monoclinic hafnium(IV) oxide in P2_1/c, Ta(i), charge -2, spin 1/2, about C1 symmetry, nucleus: Hf with 7 O at 2.03 to 2.28 Å, 4.32 Å from the atom with the most spin by r2SCAN on HSE06 geometries (remark: hardly checked against measurements for such a metal; this charge is never the stable one; the orbital term is left out, and may be large; the isotropic part lacks core polarization) => isotropic component of the ¹⁷⁷Hf hyperfine tensor 14.2 MHz, dipolar ¹⁷⁷Hf hyperfine coupling constant T (A∥ = a_iso + 2T) 0.42 MHz